Calculated properties

HSE06 run on monazite CePO4 finished: calculated band gap Eg = 4.6 eV
r2SCAN+U run on mozartite CaMnSiO4(OH) finished: mh* (∥ c) = 1.5 m0, hole effective mass along [010] = 1.9 m0, a-axis hole effective mass = 2.0 m0